Q: What does DFT (PBEsol) give for interstitial iron in sapphire (Al2O3) (defect charge +1, spin magnetic moment 3 μ_B) (remark: sensitive to a small gap between the defect's levels)?
A: The harmonic iron–oxygen stretch constant for the 4 closest oxygen atoms is 6.3 eV/Å², the radial spring constant between iron and the 5th to 6th closest oxygen atoms is 6.4 eV/Å² and the harmonic iron–aluminum stretch constant for the 2 closest aluminum atoms is 10.8 eV/Å².